When PtSeS [P2/m] is calculated with rVV10, the mass density is 7.951 g cm⁻³, the mean NN distance is 2.470 Å, the cell length a is 6.394 Å, the b is 3.694 Å, the lattice parameter c is 11.00 Å and the conventional unit-cell parameter β is 100.2 deg.
We ran r²SCAN on Ba2SrCaSb2 [P-4m2] and found that its mass density is 4.574 g cm⁻³, its mean NN distance is 3.448 Å, its cell length a is 5.071 Å, its lattice parameter c is 9.116 Å and its mean distance between the strontium site and the 8 closest atoms is 3.476 Å.